DFT results

crystal; space group; case; functional; remark; electron affinity [eV]; measured
ordered Mg0.25Cd0.75S0.5Se0.5; Cm, #8; (010) surface, 6.3 Å film; DFT-PBE; -; 3.87; -
tetragonal SnF2; -; (001) surface, 10.3 Å film; DFT-PBEsol; -; 2.64; -
PaSb2; -; (100) film, about 9 Å thick, with As for the outermost Sb; DFT (r2SCAN); -; 4.17; -
MoPBr; R3m, #160; nanosheet, 1 layer; DFT (r2SCAN); doubtful; 3.15; -
ordered Zr0.5Ti0.5Se0.5S2.5; -; nanosheet; DFT (LDA); doubtful; 5.41; -
LiBr; -; (001)-oriented film, about 14 Å thick, with Na for the outermost Li; PBE+D3(BJ); -; 1.39; -
Li4PH; I41/a; (001) surface, 12.1 Å film; DFT (r2SCAN); -; 1.79; -
SnPtSe4; C2/c, #15; nanosheet, 2 layers; PBE+D3(BJ); -; 4.55; -
IrBr3; C2/m; sheet, 1 layer; PBE+D3(BJ); -; 3.92; -
1T-PtSe2; P-3m1; sheet, 1 layer; MS2; -; 4.32; -
Ga2AlAs3; Imm2; (100) surface, 4.1 Å film; rSCAN; -; 3.69; -
Al5P2As3; I-4m2; (100) surface, 7.9 Å film; r2SCAN+rVV10; -; 4.33; -
orthorhombic CsPbBr3; Pnma; (010) surface, 4.5 Å film; HSE06@PBE; -; 2.26; -
rock-salt MgO; -; (001) surface, 6.4 Å film; PBE+D3; -; 1.72; MgO (rocksalt, Fm-3m): electron affinity = 0.85 eV (300 K)
SnGeSiN4; P21/m, #11; (010) surface, 7.8 Å film; PBE+D3(BJ); -; 5.25; -
In2GaAs3; P3m1, #156; (11-20) surface, 8.6 Å film; hybrid DFT (HSE06); -; 3.86; -
CuInSeS; Cc, #9; (010) surface, 11.9 Å film; DFT-PBEsol; -; 4.52; -
PbSeO3; P21/m, #11; nanosheet, 1 layer; rev-vdW-DF2; -; 2.53; -
rutile (TiO2); -; (001) surface, 7.4 Å film; DFT-PBEsol; -; 4.14; TiO2 (rutile, P42/mnm): electron affinity = 3.9 eV (approximate)
Sb2STe2; C2/m, #12; nanosheet, 2 layers; PBE+D3(BJ); -; 4.46; -
ullmannite-type PdSbS; P213; (001) surface, 12.5 Å film; DFT-PBE; -; 4.76; -
PtSnSe; P213, #198; (001) surface, 6.4 Å film; DFT-PBE; -; 4.60; -
tetradymite-type Sb2SeTe2; -; nanosheet, 2 layers; PBE+D3(BJ); -; 4.35; -
As2Se3; P21/c, #14; nanosheet, 2 layers; PBEsol+D3(BJ); -; 4.06; -